DFT results

## orthorhombic BeSiN2 (space group Pna21)
time-dependent r²SCAN results
energy loss at the strongest EEL peak by time-dependent density functional theory: 24.7 eV